First-principles data

compound & symmetry & case & method & remark & result \\
\hline
Ga5Al7 & C2/m & (100) surface, 6.6 Å film & r²SCAN & - & workfunction 4.38 eV \\
Sc2 Zn1 & Pnma, no. 62 & - & HSE06 & doubtful: it includes the strain energy of another functional's geometry & formation enthalpy -0.31 eV atom⁻¹ \\
Ag1 As3 La2 Rh4 & P$\bar{4}$m2, no. 115 & neutral missing rhodium atom (v$_{\mathrm{Rh}}$) (site 2 of 3), 30-atom cell & HSE06 & - & DOS within ~0.4 eV of E$_{F}$ 0.390 states/eV per atom \\
Nb1 Rh5 & - & film, in (100) orientation,, about 8 Å thick, with Ta for the outermost Nb & GGA-PBEsol & - & workfunction 4.92 eV \\
Ga1 Pd1 Ru2 Sc4 & R$\bar{3}$m, no. 166 & - & WC & doubtful: it includes the strain energy of another functional's geometry & formation enthalpy -0.71 eV atom⁻¹ \\
Al2 Cu1 Sc3 & P4/mmm, no. 123 & - & r²SCAN & - & DOS within ~0.2 eV of E$_{F}$ 0.600 states/eV per atom \\
Ta5Ni8 & R-3m & - & r2SCAN+rVV10 & - & average volume per atom 13.2 Å³ per atom \\
Ag3 In1 Zn3 & P6$_{3}$/m, no. 176 & neutral indium-on-zinc antisite (In$_{\mathrm{Zn}}$), 28-atom cell & r²SCAN & - & DOS within ~0.4 eV of E$_{F}$ 0.221 states/eV per atom \\
LiCrP2O7 & P21 & As substituting for O (site 1 of 7), 1 in 28 & HSE06 & - & calculated widest band gap in the vicinity of the Fermi level 2.554 eV; calculated electronic gap between occupied and empty levels 2.554 eV; total spin moment m$_{s}$ of the cell 11 μB; largest local magnetic moment (spin contribution) 3.012 μB \\
Ga1 Mg3 Sn4 Sr2 & P$\bar{4}$m2, no. 115 & - & GGA-PBEsol & - & DOS within ~0.4 eV of E$_{F}$ 0.295 states/eV per atom \\
pyrite-type PtN$_{2}$ & - & - & r²SCAN & doubtful: two programs disagree under PBEsol & formation enthalpy 0.31 eV atom⁻¹ \\
Sc6InN7 & R-3 & neutral O interstitial, 28-atom cell, from the pure elements & LDA & doubtful: it includes the strain energy of another functional's geometry & formation energy -0.13 eV \\
Ca1 Ga1 Ir2 Y1 & C2, no. 5 & neutral missing iridium atom (v$_{\mathrm{Ir}}$), 35-atom cell, from the pure elements & r²SCAN & - & formation energy 1.79 eV \\
zinc-blende BePo & F-43m & (110) surface, 10.3 Å film & TASK & - & calculated band gap 2.32 eV \\
Ir5 Ni1 & Pm, no. 6 & - & r²SCAN & - & calculated band gap 0.00 eV \\
Cl1 Sb1 Se1 & P2$_{1}$/m, no. 11 & nanosheet, 3 layers & rVV10 & - & E$_{vac}$ − E$_{VBM}$ 6.03 eV \\
In1 Pt2 Sc1 Sr1 & I$\bar{4}$m2, no. 119 & substitutional magnesium on the indium site (Mg$_{\mathrm{In}}$), 1 in 5 & r2SCAN+SOC & - & energy of substitution 0.21 eV \\
Al1 Zn1 Zr2 & - & film, in (100) orientation,, about 11 Å thick ({110} on the underlying tetragonal axes), with In for the outermost Al & HSE06 & - & calculated band gap 0.00 eV \\
NiCu4Al5 & P4/mmm & - & GGA-PBEsol & - & bulk modulus B$_{0}$ 140 GPa \\
S8 Sn3 Ta1 & P$\bar{3}$m1, no. 164 & substitutional arsenic on the sulfur site (As$_{\mathrm{S}}$) (site 4 of 4), 1 in 24 & optB88-vdW & doubtful: it includes the strain energy of another functional's geometry & energy of substitution 1.98 eV \\
CaZnIn5 & P4/mmm & Ga substituting for In (12-fold site), 1 in 20 & optB88-vdW & doubtful: it includes the strain energy of another functional's geometry & energy of substitution 0.11 eV \\
(10$\bar{1}$0) Co2 Fe2 Ni1 Pt1 surface & P$\bar{3}$m1, no. 164 & 10.5 Å film & HSEsol & - & workfunction 4.11 eV \\
Zn3S2Se & No. 4 & B dopant on a Zn site (site 2 of 3), site fraction 1/12 & r²SCAN & doubtful & total spin moment m$_{s}$ of the cell 0.222 μB; largest local magnetic moment (spin contribution) 0.049 μB \\
Cu1 Pd5 Sn2 & Pbam, no. 55 & neutral missing palladium atom (v$_{\mathrm{Pd}}$) (site 3 of 3), 32-atom cell & r2SCAN+SOC & - & DOS within ~0.4 eV of E$_{F}$ 0.364 states/eV per atom \\